DFT results

Q: What does r2SCAN give for VCrGaN (vanadium chromium gallium nitride) (space group #186)?
A: The bulk modulus B0 is 154 GPa.

Q: What does r2SCAN give for Co4Ni4Pd intermetallic (space group #139)?
A: The bulk modulus B0 is 214 GPa.

Q: What does r2SCAN give for BaAg2Ge2 (barium silver germanide) (space group #139)?
A: The theoretical band-gap energy is 0.00 eV.

Task: estimate the r²SCAN+U+rVV10 result for V2O5 (vanadium oxide) (space group #11) (NSP calculation).
Answer: modulus of rigidity (G) 29.5 GPa and Young modulus 74.7 GPa

Task: estimate the r²SCAN+U+rVV10 result for Ti2SnO4 (titanium tin oxide) (space group #14).
Answer: E_form -2.55 eV/atom

Q: What does r²SCAN+rVV10 give for Hg3AsSe4Br (space group #186)?
A: The average volume per atom is 27.4 Å3/atom.

Q: What does r2SCAN give for the (11-20) surface of LaHg2 (space group P63/mmc)?
A: The specific surface energy is 0.77 J m⁻².

Q: What does r²SCAN+rVV10 give for BiMoSbSe5 (space group #160)?
A: The average volume per atom is 25.0 Å3/atom.

Task: estimate the r²SCAN+rVV10 result for MoAu3P2 (space group Cmc21).
Answer: volumetric mass density 12.46 g/cm^3, energy above the lowest-energy combination of other phases 180 meV atom⁻¹, cohesive energy per atom 4.20 eV/atom and density of states at the Fermi level 0.30 per eV per atom

Task: estimate the r²SCAN+U result for ordered CoIn0.5Al0.5O3 (space group #43).
Answer: theoretical band-gap energy 2.59 eV

Q: What does r2SCAN give for V5Fe2Si (vanadium iron silicide) (space group #224)?
A: The average volume per atom is 12.5 Å3/atom.

Task: estimate the r²SCAN+rVV10 result for VPt2Sb3 (vanadium platinum antimonide) (space group #187).
Answer: volumetric mass density 10.70 g/cm^3, energy above the lowest-energy combination of other phases 253 meV atom⁻¹, cohesive energy per atom 4.54 eV/atom and density of states at the Fermi level 0.51 per eV per atom